DFT results

bare W(110) slab, surface W atom (bonded to 10 W, and to 2 C and Ni of the adsorbate; level with the adsorbate-free surface's top heavy atom) beside the adsorbed product of the step Ni(CO)4 → Ni(CO)3* + CO*, θ = 0.88 nm⁻² by r2SCAN+rVV10 (remark: the product may have lower forms) => smallest bonded W–W distance 2.68 Å, largest bonded W–W distance 3.18 Å, minimum W–C bond distance to the adsorbed species 2.11 Å, maximum W–C bond distance to the adsorbate 2.72 Å, W(surface)-Ni(adsorbate) bond distance 2.60 Å